First-principles data

formula & system & theory & remark & result \\
\hline
amorphous phase of In-Ga-Zn-O with 5:1:3 cation stoichiometry & O atom (bonded to 3 In and 1 Zn; 3.49 Å from the defect) at an O vacancy holding one H (charge -1; as H on metal; the missing O was bonded to 3 In and 1 Zn; nearest metals In at 1.9 Å, Zn at 2.3 Å, In at 2.3 Å, In at 2.5 Å and In at 3.7 Å) & HSE06 on r2SCAN geometries & such values missed their lab check; a learned potential made the glass; it may ionize in a larger cell; metals trap two of the electrons, and in HSE06 such forms are almost never as stable as charge +1 & quadrupole coupling C_Q of ¹⁷O 2.35 MHz \\
aqueous cleavage of the Sn-O bond of Sn(OH)3-OZn(OH)(H2O)2 (a cluster model of an oxide of In, Ga, Zn or Sn, such as IGZO or ITO) by HF2⁻ & 3 further explicit waters, etchant at 1 mol/L, a path on which the metal first binds the new group & ωB97M-V/SMD//B3LYP-D4 & this method missed its lab check; the change with temperature is unreliable; the metal has fewer neighbors than in many solids, so may react far more easily than its film; the metal may hold too few waters; ωB97M-V's barriers on metals are below measured ones; forms with a further bridge, which can be much lower, were left out & Gibbs energy barrier at 80 °C (largest rise from the reactants or any minimum reached first, even off the path) 67.4 kJ/mol; log10 of the Eyring rate per bond in s⁻¹ (80 °C, 1 mol/L of etchant) 2.9 \\
the gas-phase reaction RuOF → RuO + F & - & CCSD(T)//PBE0-D3(BJ) & not checked against measurements; the program warned about an electronic state; a ground state's spin is unsure; a large T1 diagnostic; spin-orbit coupling is treated only roughly & reaction enthalpy at 298 K 465.8 kJ/mol \\
the gas-phase ligand exchange CuCl + AlI3 → CuI + AlClI2 & - & r2SCAN-D4//ωB97X-D3(BJ) & not checked against measurements & reaction enthalpy at 298 K -53.4 kJ/mol \\
polar orthorhombic (Pca21) Hf0.5Zr0.5O2 with Pb on 3.12% of the cation sites and compensating vacancies on 1.56% of the O sites & stress-free, one quasi-random Zr16Hf15PbO63 cell, single domain, axis 1 the long one and 3 along the polarization as counted from fluorite & DFT-LDA & not checked against measurements & elastic constant C11 394 GPa; elastic constant C22 373 GPa; elastic constant C33 366 GPa; elastic constant C23 125 GPa; elastic constant C13 123 GPa; elastic constant C12 155 GPa \\
atomic O adsorbed on chlorinated α-Al2O3(0001), with 5.1 terminal Cl and 5.1 bridging OH per nm² & coverage 0.73 per nm² & HSE06-D3//r2SCAN+rVV10 & not checked against measurements; at best metastable, as a reacted form is lower in r2SCAN+rVV10; a bond of the surface opens & adsorption energy (negative if bound) -1.47 eV; adsorption energy (against half a free O2 molecule) 1.24 eV \\
W_3 on Si(100)-(2×1) fully terminated by H at one H per dimer atom & lowest form found, including any reaction with the surface & rev-vdW-DF2 & the same calculation in r2SCAN+rVV10 missed its lab check; an atom lies within the surface; it reacts with the surface, and a lower structure may well be missing & energy per atom relative to the bulk metal 2.44 eV; binding energy per atom against free atoms (positive if bound) 6.30 eV \\
gas-phase formation of Al(C$_{2}$H$_{5}$)(CH$_{3}$)$_{2}$ and Zn(C$_{2}$H$_{5}$)Cl from Al(CH$_{3}$)$_{2}$Cl and Zn(C$_{2}$H$_{5}$)$_{2}$ via ligand exchange & - & PBE0-D3(BJ)//ωB97X-D3(BJ) & not checked against measurements & reaction enthalpy at 298 K 10.4 kJ/mol \\